Calculated properties

r²SCAN+rVV10 gives one Ar atom in amorphous AlN network (at one cell's bottleneck, in a ring of 6 Al and 6 N atoms, centred 1.68 Å from the nearest atom of the undisturbed glass, closest contact Ar to N 2.36 Å, at the transition state) (remark: a learned potential made the glass; bonds of the glass change; a lower path may be missing) a net Bader charge of the argon atom of -0.22 e, a greatest distance moved by any atom of the glass of 1.42 Å, a host strain energy of 2.84 eV and a residual strain energy E_strain after removing the gas of 0.04 eV.
r²SCAN+rVV10//rev-vdW-DF2 predicts that RhCl adsorbed on (110)-oriented, Al/Rh-terminated RhAl after prior adsorption of 6.9 Al(CH3) per nm² (1.01 nm² cell) (remark: the same calculation in rev-vdW-DF2 missed its lab check on clean surfaces; an adsorbed state may be short-lived) has a reaction energy of formation from solid rhodium, gaseous HCl and gaseous H2 of -2.18 eV and a change in adsorbate binding energy from the clean surface (positive = weakened, negative = strengthened) of -1.94 eV.
r²SCAN+rVV10 gives calcium and tantalum co-doped o-Hf0.5Zr0.5O2 (Pbcn), dopant contents 3.12% Ca and 6.25% Ta of cation sites (stress-free, one quasi-random Zr15Hf14Ta2CaO64 cell) an average effective coordination number of Ca of 5.9, a mean bond length of calcium atoms of 2.257 Å, an average effective coordination number of O of 2.8 and a mean bond length of oxygen atoms of 2.081 Å.
r2SCAN meta-GGA gives the complex formed by an Al substitutional and a C substitutional (Al_Ge–C_Ge) in Ge (at the measured lattice, charge -1, C3v symmetry) a d(Al–C) at the defect (64-atom host supercell, 1 k-point) of 2.064 Å and a total spin magnetic moment of 0 Bohr magnetons.
r²SCAN+rVV10 gives the etch step (*N)3Si(NH2) + HF(g) + NH3(g) → (*N)2SiF(NH2) + *NH + NH3(g) (HF breaking the Si-N back bond, with NH3 as the proton's relay) on β-Si3N4(10-10) surface with 4.5 NH2 groups and 4.5 NH groups per nm² (1.32 nm² cell) a newly formed Si–F bond distance in the product state of 1.62 Å and a newly formed N–H bond distance in the product state of 1.02 Å.
r²SCAN+rVV10 gives the etch step *RuF + *F → RuF2(g) (the Ru is an adatom, and takes F from the terrace) on RuAl(110), terrace coverage 4.0 F/nm² (1.00 nm² cell) (remark: not checked against measurements; r2SCAN+rVV10's magnetism here may be an artefact) a reaction energy to the adsorbed product in its lowest form found of 0.13 eV.
rev-vdW-DF2 predicts that SiI2OCH(CH2N(CH3)2)(CH3) adsorbed on Ni/Si-terminated NiSi(111) precovered with 10.4 O per nm² (1.54 nm² cell) (remark: this method missed its lab check on clean surfaces; the surface itself rearranges; the layer rearranges into a lower form than its reference; an adsorbed state may be short-lived; may include a further rebuilding of the surface) has a formation energy (against CH4(g), NH3(g), H2O(g), SiH4(g), HI(g) and H2(g)) of 1.01 eV and a change in adsorbate binding energy from the clean surface (positive = weakened, negative = strengthened) of 1.02 eV.
PBE0-D3(BJ)/SMD//B3LYP-D4 predicts that the hydrolytic Si–N bond cleavage in the silicon nitride model cluster Si(NHSiH3)2(OH)–NHSiH3 by water with CH₃COOH assistance in the aqueous phase (3 further explicit waters, etchant at 1 mol/L, associative path) (remark: this method missed its lab check) has a Gibbs free energy of association of the separated reactants into the reactant complex at 25 °C of 15.4 kJ/mol, a G_rel of the Si–O bond-forming, H-transfer transition state TS1 (25 °C, zero at separated reactants) of 62.1 kJ/mol, a ΔG of the adduct intermediate with respect to the separate reactants at 25 °C of 29.0 kJ/mol and a G(product complex) − G(separated reactants) at 25 °C of -17.5 kJ/mol.
rev-vdW-DF2 gives the reaction Si2H6* + Cl* → SiH3SiH2* + HCl* on Si-terminated tetragonal MoSi2(112) precovered with 4.8 Cl per nm² (1.24 nm² cell) (remark: the surface itself rearranges; the layer rearranges into a higher form than its reference, and a lower one may exist) a Si-H bond length in the transition state (breaking bond) of 1.82 Å, a H-Cl separation at the saddle point for the nascent bond of 1.68 Å, a ν_imag of the transition state (magnitude, slab frozen) of 811 cm^-1, a net adsorbate charge at the transition state from Bader analysis of -0.24 e and a ZPE correction to E_a,fwd of -0.12 eV.
optB88-vdW//rev-vdW-DF2 gives the reaction Rh(hfac)(CO)2* → Rh(CF3C(O)CC(CF3)O)(CO)2* + H* on Rh(211) precovered with 1.1 hfac per nm² (1.78 nm² cell, hfac: hexafluoroacetylacetonate) (remark: the same calculation in rev-vdW-DF2 missed its lab check on clean surfaces' barriers; a lower path, on which other bonds change too, may exist) an activation barrier relative to the adsorbed reactant of 1.90 eV and an apparent activation energy relative to the gas-phase reactant of -1.46 eV.
DD-PBE0 on HSE06 geometries predicts that Ni on Zr's site in monoclinic ZrO2 (space group P21/c) (charge +2, spin 1, about C1 symmetry, nucleus: Zr with 7 O at 2.03 to 2.38 Å, 2.38 Å from the atom with the most spin) (remark: hardly checked against measurements for such a metal; a lower, rearranged state exists; the isotropic part is numerically unsure by about 3 MHz; the isotropic part lacks core polarization) has a ⁹¹Zr isotropic hyperfine coupling constant of 8.09 MHz.
DFT (PBEsol) gives a single V adatom on bare InP(110) (remark: the same calculation in r2SCAN+rVV10 missed its lab check on metal adatoms; the adatom is metastable, as it's lower once it enters or rearranges the surface; it lies within the top layers, so is no ordinary adatom; functionals disagree on its spin) an adsorption energy relative to the free atom (negative = bound) of -3.768 eV.
r²SCAN+rVV10 gives a surface Mo atom (bonded to 10 Mo, and to 2 O of the adsorbate; 0.1 Å above the adsorbate-free surface's top heavy atom) beside reacted SO2 (split into 2 × O (on Mo) and S (on Mo)) on bare Mo(110) (coverage 0.89 per nm²) (remark: other products may be lower) a shortest Mo–Mo bond length of 2.69 Å, a max. Mo-Mo bond distance of 3.20 Å, a shortest surface–adsorbate Mo–O distance of 2.04 Å and a longest surface–adsorbate Mo–O bond of 2.06 Å.
DD-r²SCAN gives the complex formed by a substitutional P impurity at the Si site and a substitutional P impurity at the Si site (P_Si–P_Si) in sinoite (Si2N2O) (in its lowest form at each charge) (remark: not checked against measurements) a defect relaxation volume for q = 0 of -1.5 Å3, a rate of change of formation energy with (001) in-plane biaxial tensile strain at charge 0 of -27 meV/% and a strain derivative of the defect formation energy under uniaxial tension along [100], charge state 0 of 53 meV/%.
r²SCAN+rVV10 gives the band of the antisymmetric La-O stretch of O bonded to three La and Mo (mixed with the La-O stretch of O bonded to La and Mo; 2 modes per cell) at the reacting site after the step MoO2Cl2 → MoO2Cl* + Cl* on bare (0001) surface of hexagonal La2O3 (1.2 nm² cell) (remark: such values missed their lab check in r2SCAN+rVV10; the product may have lower forms; less sure, as it couples to atoms that were held) a mean harmonic wavenumber weighted by IR intensity of 490 cm^-1.
rev-vdW-DF2 predicts that Si_Se in free-standing monolayer 1T-ZrSe2 (remark: depends on the cell's size; a carrier spreads over the cell; one charge is never the lowest in HSE06 (negative U); such values missed their lab check) has an acceptor level (−1/0) above E_v of 0.83 eV, an acceptor level (−1/0) below E_c of -0.37 eV and a (0/-1) charge transition level relative to the vacuum level of -4.93 eV.
r²SCAN+rVV10 gives the band of the O-H stretch of weakly hydrogen-bonded OH bonded to Si (2 modes per cell) at the reacting site before the step O-HfCl3* + HCOOH → O-HfCl2(O2CH)* + HCl (earlier: HfCl4 binds at O-H and loses Cl as HCl) on α-cristobalite SiO2(101) surface with 4.9 single silanol groups per nm² (1.6 nm² cell) (remark: such values missed their lab check in r2SCAN+rVV10) a harmonic frequency ω of the band's lowest-frequency mode of 3776 cm^-1 and a highest harmonic frequency in the band of 3783 cm^-1.
rev-vdW-DF2 gives the band of the antisymmetric deformation of CH3 bonded to Al (2 modes per cell) at the reacting site before the step Cl* + AlMe2* → AlMe2Cl (earlier: AlMe2Cl monomer dissociates at its bond to Cl) on bare Ir(111) surface (1.0 nm² cell) (remark: such values missed their lab check in r2SCAN+rVV10) a mean harmonic wavenumber weighted by IR intensity of 1389 cm^-1.
r²SCAN+rVV10 predicts that an As dangling bond with one As, one Ga and one In back-bond near the Al2O3/As-terminated In0.5Ga0.5As(001) interface (1.4 Å into the In0.5Ga0.5As from interface 2, the lower As-terminated (001) face of In0.5Ga0.5As against Al2O3, total charge 0, reaction: As-H + H′2 → As-H′ + HH′) (remark: one path at one site in one model; an end point may not be fully relaxed; the path dips below its start; not checked against measurements) has a reaction energy, ΔE of 0.00 eV.
r2SCAN meta-GGA predicts that an added C atom (bonded to 1 N at 1.39 Å and 4 Ti at 2.15 to 2.25 Å; in the electrode's outer plane) at C on O's site (in the electrode's outer plane) in a stack of amorphous Ta2O5 sandwiched between TiN(001) electrodes with 5.2 additional O atoms/nm² (remark: one small model of the interface; includes a wider rearrangement of the stack; atoms move off their sites) has a Bader charge on C in the ground state of -0.84 e.
HSE06 on r²SCAN geometries gives an O atom (bonded to 2 In and 1 Ga; 2.93 Å from the defect) at an O vacancy holding one H (charge -1; as H on metal; the missing O was bonded to 1 In, 1 Ga and 1 Zn; nearest metals In at 1.7 Å, Ga at 1.8 Å, Ga at 2.7 Å, Ga at 3.1 Å and In at 3.7 Å) in amorphous In-Ga-Zn oxide (In:Ga:Zn = 3:2:1) (remark: such values missed their lab check; a learned potential made the glass; metals trap two of the electrons, and in HSE06 such forms are almost never as stable as charge +1; includes a lasting rearrangement of the glass) a ¹⁷O QCC (C_Q) of 4.33 MHz.
r2SCAN meta-GGA gives B_Si + H near the SiO2/Si(001) interface (0.6 Å into the Si from interface 1) (remark: one site in one model; not checked against measurements) a ΔE_rxn for passivation (ref. molecular H2, E_F at Si midgap, neg. = exothermic) of -0.90 eV.
optB86b-vdW on r²SCAN geometries predicts that vacancy-mediated migration of Na in ZrC (space group Fm-3m, no. 225) (on Zr's site, paired with a vacancy of Zr) (remark: not checked against measurements) has a binding energy of the solute–vacancy pair (positive values mean binding) of 2.95 eV.
HSE06 (relaxed in HSE06) predicts that interstitial hydrogen in amorphous indium hafnium oxide (In:Hf = 5:1) (155-atom sample no. 2) (remark: a learned potential made the glass; not checked against measurements; the RPA puts such levels lower in energy) has a depth of the (+1/-1) level below the conduction band edge with each charge state at its most stable site and only the hydride counted at -1 of -0.91 eV and a thermodynamic (+1/-1) level measured downwards from the conduction band minimum, with the site optimized separately for each charge state of -0.72 eV.
DD-PBE0 on HSE06 geometries predicts that Ta on Hf's site next to Y on Hf's site in HfO2 (space group Pca21) (charge -1, spin 1/2, about C1 symmetry) (remark: the electron may be partly the host's own) has a total spin-up minus spin-down population of the Hf atoms of 0.06 electrons, a total spin-up minus spin-down population of the O atoms of 0.23 electrons, a total spin-up minus spin-down population of the Ta atoms of 0.70 electrons and a total spin-up minus spin-down population of the Y atoms of 0.00 electrons.
CCSD(T)//ωB97X-D3(BJ) predicts that the formation of the loosely bound complex SnF3(C2H4)⁻ and a free F atom by DEA to SnF4(C2H4) in the gas phase (remark: not checked against measurements) has a thermochemical threshold at 0 K of 0.58 eV.
HSE06 hybrid DFT predicts that Co migration by the interstitial mechanism in theta-Al2O3 (space group C2/m) (path: the lowest for long-range travel along one line, charge 0) (remark: not checked against measurements) has an E_m of 0.03 eV.
optB88-vdW//rev-vdW-DF2 gives the elementary step Pt(CH2CHCH2)2* + * → Pt(CH2CHCH2)(CH2CCH2)* + H* on Pt(111) (remark: this method puts whole depositions too far uphill) a reaction energy at infinite separation of the adsorbed species of 0.11 eV.
rev-vdW-DF2 on r²SCAN+rVV10 geometries predicts that the reaction Hf-N + H2 → Hf-H + H-N of one molecule with one Hf-N bond in amorphous Hf2Si2O5N2 network (at one 2.41 Å bond picked as typical, with the attacked Hf bonded to 5 O and 3 N, and the leaving N to 2 Si and 2 Hf at angles of 90°, 97° and 129° to the bond) (remark: the same calculation in r2SCAN+rVV10 missed its lab check on reaction energies; a learned potential made the glass; other bonds change too; the search is unsure in glasses with a metal; the attacked bond doesn't fully break; the search may have missed a lower form; the product is barely a minimum) has an energy of reaction from the separated gas molecule and glass, negative when energetically favored of 2.42 eV.
r²SCAN+rVV10 on rescaled r²SCAN geometries gives interstitial F in ZrB2 (space group P6/mmm) (most stable site, F next to 3 Zr and 8 B, F taken from F2 gas) (remark: not checked against measurements) a solution energy without ZPE correction of 2.56 eV and a solution energy including r2SCAN zero-point energy of 2.62 eV.
r²SCAN + T-matrix and Boltzmann transport gives Y on C's site in C (space group Fd-3m) (charge +1, no free-carrier scattering) (remark: this method missed its lab check on dopants that give free carriers; rough, as it's largely extrapolated to long waves; rough, as its electronic state depends on the k-points; rough, as a distortion around the defect is nearly unstable; its structure depends on the supercell's size) a phononic thermal conductivity at 300 K with 1 × 10²¹ defects per cubic centimetre of 73.1 W/m-K.
r2SCAN meta-GGA predicts that an O atom (bonded to 2 In and 2 Zn; 3.70 Å from the defect) at an O vacancy (charge +2; the missing O was bonded to 4 Zn; nearest metals Zn at 1.9 Å, Zn at 1.9 Å, Zn at 2.1 Å, Zn at 2.3 Å and Zn at 3.4 Å) in In-Zn-O in the amorphous phase (In:Zn at. ratio 1:5) (remark: such values missed their lab check; a learned potential made the glass; includes a lasting rearrangement of the glass) has a ¹⁷O QCC (C_Q) of -2.46 MHz and an asymmetry parameter of the nuclear quadrupole interaction of 0.55.